DFT results

The etch step (*Ge)GeHCl2 + HCl(g) → *GeH + GeHCl3(g) (HCl breaking the last Ge-Ge back bond) on H-terminated Ge(111) (one H per surface Ge atom) (A_cell = 1.25 nm²) was studied in transition-state theory on HSE06-D3(BJ)//r²SCAN+rVV10 (remark: r2SCAN+rVV10 missed its lab check on barriers; a lower path may exist), where its base-10 logarithm of the reaction rate in s⁻¹ per unoccupied site, starting from the gaseous reactant at 1 Torr and 25 °C equals -26.2, its base-10 logarithm of the reaction rate in s⁻¹ per unoccupied site, starting from the gaseous reactant at 1 Torr and 250 °C equals -13.7, its base-10 logarithm of the reaction rate in s⁻¹ per unoccupied site, starting from the gaseous reactant at 1 Torr and 600 °C equals -6.9, its base-10 logarithm of the first-order rate constant in s⁻¹ for reaction of the adsorbed reactant at 25 °C equals -22.0, its base-10 logarithm of the first-order rate constant in s⁻¹ for reaction of the adsorbed reactant at 250 °C equals -7.9 and its base-10 logarithm of the first-order rate constant in s⁻¹ for reaction of the adsorbed reactant at 600 °C equals -0.4.